Computed values

ordered In<sub>0.8</sub>Ga<sub>0.2</sub>As (I-4) | PBE0 | calculated lowest direct band-gap energy E<sub>dir</sub>: 1.075 eV; vs experiment: In0.8Ga0.2As (alloy, F-43m): band gap = 0.51 eV (film, 300 K, direct; epitaxial single crystal on (100) GaAs, n = 1e17-1e18 cm-3, electroreflectance)